Computed values

r2SCAN meta-GGA predicts that an O atom (bonded to 2 In and 1 Ga; 3.88 Å from the defect) at an O vacancy holding one H (charge +1; as H on metal; the missing O was bonded to 1 Ga and 2 Zn; nearest metals Ga at 1.7 Å, Zn at 2.2 Å, Zn at 2.3 Å, Ga at 3.2 Å and Ga at 3.4 Å) in InGaZnO₄ in the amorphous state (remark: not checked against measurements; a learned potential made the glass; without the cell's charged background, about 0.2 eV higher per unit of positive charge; with the core hole its sign may differ) has an initial-state O 1s binding-energy shift (relative to its element's mean in the defect-free film) of -0.42 eV and an initial-state O 1s binding-energy shift (relative to the same atom without the defect) of 0.10 eV.